First-principles data

Q: What does hybrid DFT (HSE06) give for the Al(B)-Si(B) associate in h-boron nitride (at the measured lattice, charge 0, spin 1/2, about C1 symmetry, nucleus: N with 3 B at 1.44 to 1.45 Å, 3.12 Å from the atom with the most spin)?
A: The principal component of A(¹⁴N) with the smallest absolute value is 9.11 MHz, the principal component of A(¹⁴N) with the second-largest magnitude is 9.16 MHz, the principal ¹⁴N hyperfine coupling constant of largest magnitude is 16.4 MHz and the core contribution to A_iso(¹⁴N) is -2.04 MHz.

Task: estimate the hybrid DFT (HSE06) result for the N(O)-N(O) associate in sinoite (disilicon dinitride oxide) (charge +1, spin 1/2, about Cs symmetry, nucleus: N with 3 Si at 1.70 to 1.73 Å, 2.75 Å from the atom with the most spin, mean of 2 alike).
Answer: principal component of A(¹⁴N) with the smallest absolute value 1.70 MHz, principal component of A(¹⁴N) with the second-largest magnitude 1.79 MHz, principal ¹⁴N hyperfine coupling constant of largest magnitude 4.55 MHz and core contribution to A_iso(¹⁴N) -0.71 MHz

Task: estimate the hybrid DFT (HSE06) result for N on O's site next to N on O's site in monoclinic ZrO2 (space group P21/c) (charge +3, spin 1/2, on the O site with 3 Zr at a mean 2.09 Å and the O site with 3 Zr at a mean 2.09 Å, about C1 symmetry, nucleus: N with 1 N at 1.18 Å and 3 Zr at 2.36 to 2.86 Å, part of the defect and with the most spin, mean of 2 alike).
Answer: principal component of A(¹⁴N) with the smallest absolute value -14.9 MHz, principal component of A(¹⁴N) with the second-largest magnitude -15.6 MHz, principal ¹⁴N hyperfine coupling constant of largest magnitude 48.8 MHz and core contribution to A_iso(¹⁴N) -20.3 MHz

Q: What does hybrid DFT (HSE06) give for the Zr(Al)-Nᵢ associate in wurtzite aluminium nitride (charge +1, spin 1/2, about C1 symmetry, nucleus: N with 4 Al at 1.86 to 1.90 Å, 3.73 Å from the atom with the most spin)?
A: The principal component of A(¹⁴N) with the smallest absolute value is 4.00 MHz, the principal component of A(¹⁴N) with the second-largest magnitude is 4.03 MHz, the principal ¹⁴N hyperfine coupling constant of largest magnitude is 8.34 MHz and the core contribution to A_iso(¹⁴N) is -1.26 MHz.

Q: What does hybrid DFT (HSE06) give for the N(O)-N(O) associate in hexagonal lanthanum sesquioxide (charge +2, spin 1, on the O site with 6 La at a mean 2.73 Å and the O site with 4 La at a mean 2.39 Å, about Cs symmetry, nucleus: N with 1 N at 1.26 Å and 6 La at 2.69 to 3.08 Å, part of the defect and with the most spin)?
A: The principal component of A(¹⁴N) with the smallest absolute value is -13.0 MHz, the principal component of A(¹⁴N) with the second-largest magnitude is 18.4 MHz, the principal ¹⁴N hyperfine coupling constant of largest magnitude is 19.6 MHz and the core contribution to A_iso(¹⁴N) is -20.6 MHz.

Task: estimate the hybrid DFT (HSE06) result for the In(Ga)-v(N) associate in alpha-gallium mononitride (charge 0, spin 1/2, about Cs symmetry, nucleus: N with 4 Ga at 1.94 to 1.96 Å, 1.95 Å from the atom with the most spin, mean of 2 alike).
Answer: principal component of A(¹⁴N) with the smallest absolute value 8.63 MHz, principal component of A(¹⁴N) with the second-largest magnitude 8.68 MHz, principal ¹⁴N hyperfine coupling constant of largest magnitude 11.9 MHz and core contribution to A_iso(¹⁴N) -0.83 MHz

Task: estimate the hybrid DFT (HSE06) result for the F(O)-N(O) associate in zircon (ZrSiO₄) (charge -1, spin 1/2, about Cs symmetry, nucleus: N with 1 Si at 1.63 Å and 2 Zr at 2.06 to 2.15 Å, part of the defect, 4.63 Å from the atom with the most spin) (remark: this charge is never the stable one).
Answer: principal component of A(¹⁴N) with the smallest absolute value 0.06 MHz, principal component of A(¹⁴N) with the second-largest magnitude -0.08 MHz, principal ¹⁴N hyperfine coupling constant of largest magnitude -0.08 MHz and core contribution to A_iso(¹⁴N) 0.02 MHz

Task: estimate the hybrid DFT (HSE06) result for the N(O)-Sr(Hf) associate in hafnium zirconate (HfZrO₄) (space group Pc, No. 7) (polar orthorhombic phase, Hf and Zr in alternate (001) planes, charge +2, spin 1/2, on the O site with 2 Hf and 1 Zr at a mean 2.11 Å, about C1 symmetry, nucleus: N with 2 O at 1.32 to 1.35 Å, 1 Zr at 2.23 Å, 1 Sr at 2.53 Å and 1 Hf at 2.65 Å, part of the defect and with the most spin).
Answer: principal component of A(¹⁴N) with the smallest absolute value -0.57 MHz, principal component of A(¹⁴N) with the second-largest magnitude 1.02 MHz, principal ¹⁴N hyperfine coupling constant of largest magnitude 106 MHz and core contribution to A_iso(¹⁴N) -34.5 MHz

Task: estimate the hybrid DFT (HSE06) result for Ca on Hf's site next to N on O's site in monoclinic HfO2 (space group P21/c) (charge +1, spin 1, on the O site with 3 Hf at a mean 2.08 Å, about C1 symmetry, nucleus: N with 1 O at 1.26 Å, 2 Hf at 2.30 to 2.93 Å and 1 Ca at 2.37 Å, part of the defect and with the most spin).
Answer: principal component of A(¹⁴N) with the smallest absolute value -13.4 MHz, principal component of A(¹⁴N) with the second-largest magnitude 39.4 MHz, principal ¹⁴N hyperfine coupling constant of largest magnitude 48.6 MHz and core contribution to A_iso(¹⁴N) -36.6 MHz